r2SCAN gives orthoenstatite-type magnesium metagermanate (under biaxial strain of -2.25% in the (001) plane, other dimensions fixed) an electron effective mass m* of 0.40 mₑ.

r2SCAN gives monoclinic Ni2Cu4SnSb7 in Pm an a of 7.301 angstrom, a b-axis lattice constant of 4.196 angstrom, a c lattice constant of 9.605 angstrom, a theoretical density of 7.849 g cm⁻³, a mean nearest-neighbour distance of 2.614 angstrom and a β (conventional cell) of 105.1 °.

PBEsol gives Rb2SiH6 in Fm-3m an electron effective mass m* of 0.43 mₑ.

HSE06 predicts that La4InGa3O12 in P-1 has a theoretical density of 7.180 g cm⁻³, a mean nearest-neighbour distance of 2.069 angstrom, an a of 5.560 angstrom, a b-axis lattice constant of 5.628 angstrom, a c lattice constant of 7.920 angstrom and a mean distance d_avg of the 6 nearest atoms from the In site of 2.130 angstrom.

DD-r2SCANH predicts that orthorhombic ordered Ba0.25Sr0.75O2 in Pmm2 has a reflectivity at 589 nm of 4.959 %, a n(589 nm) of 1.573, an imaginary refractive index (589 nm) of 0.000, a n(193 nm) of 1.753 and an imaginary refractive index (193 nm) of 0.005.

HISS predicts that Ca2CoAu3 in C2/m has an average DOS within approximately ±0.4 eV of the Fermi level of 0.361 states/eV per atom and a maximum atom-resolved spin moment of 2.020 Bohr magnetons.

PBEsol predicts that D019 Ni3In has a V/N of 12.5 A^3/atom.

TM gives PbSi4O9 in P-6c2 a calculated minimum vertical band gap of 3.546 eV.

r2SCAN gives hexagonal cuprous cyanide in P6mm (under biaxial strain of +2.4% in the (11-20) plane, other dimensions fixed) a hole effective mass m_h* harmonically averaged over directions of 2.301 mₑ and a mean in-plane stress σ_∥ (positive = tensile) of 6.847 GPa.

HSE06 gives tetragonal BaAl2HfO6 in P4/mmm a calculated minimum vertical band gap of 4.020 eV.

PBEsol predicts that tetragonal MnFeAu4Ga2 in P4/mmm has a theoretical density of 13.87 g cm⁻³, a mean nearest-neighbour distance of 2.719 angstrom, an a of 4.431 angstrom, a c lattice constant of 6.329 angstrom and a mean distance d_avg of the 12 nearest atoms from the Au site of 2.860 angstrom.

HSE06+D3 predicts that hexagonal ordered GaTe0.5Se0.5 in P-6m2 has a total energy with respect to the P63mc-ordered phase of -0.122 meV atom⁻¹.

SevenNet-0 (machine-learned potential) predicts that Co8Fe4GaSi3 in Pm-3m has a lowest zone-center optical phonon frequency (negative if imaginary) of 59.87 cm-1.

PBEsol predicts that orthorhombic uranium diarsenide in Pnma has an a of 7.011 angstrom, a b-axis lattice constant of 3.821 angstrom, a c lattice constant of 9.247 angstrom, a theoretical density of 10.40 g cm⁻³, a mean nearest-neighbour distance of 2.764 angstrom and a d_min(As–first shell) of 2.580 angstrom.

HISS predicts that Rb3NbSe2Te2 in Fmm2 has an electron effective mass m* of 0.97 mₑ.

HSE06@PBE gives monoclinic GeSi13 in Cm (+1.6% [010] uniaxial strain) a calculated minimum vertical band gap of 1.302 eV.